Q: What does PBE+D3(BJ) give for MoNbSSe₃ in P3m1?
A: The mass density is 6.427 g/cm3, the mean nearest-neighbour (NN) spacing is 2.518 angstrom, the lattice parameter along the a axis is 3.312 angstrom, the c-axis lattice parameter is 12.45 angstrom and the mean Nb-site bond distance (CN = 6) is 2.572 angstrom.

Task: estimate the PET-OMat-S (machine-learned potential) result for Al₃Ga₅N₈ in Cm (uniaxial [001] strain of +2%).
Answer: cell volume per atom 11.4 Å³ per atom

Q: What does PBE+D3(BJ) give for zirconium chloride in P2/c?
A: The calculated bandgap is 3.58 eV.

Q: What does PBE give for an isolated sheet of dibismuth tritelluride?
A: The formation energy is -0.23 eV per atom.

Task: estimate the LDA result for VZn2Al in P4/mmm (-1% biaxial strain in the (100) plane) (remark: without LO-TO splitting).
Answer: highest phonon wavenumber at q = 0 (without LO–TO splitting) 360 cm⁻¹

Task: estimate the SevenNet-0+D3(BJ) (machine-learned potential) result for Zr₂LaKO₆ in Amm2.
Answer: frequency of the lowest Γ-point optical mode (negative values denote imaginary frequencies) -40.23 cm⁻¹

Task: estimate the PBEsol result for WSiGe in P3₂12.
Answer: frequency of the lowest Γ-point optical mode (negative values denote imaginary frequencies) 128.8 cm⁻¹

Task: estimate the WC result for Bi2RuAlO6 in R-3.
Answer: mean density of states in a window of roughly ±0.2 eV centred on E_F 0.427 states/eV per atom, degree of spin polarisation around E_F -92.89 % and largest on-site spin moment 0.567 μ_B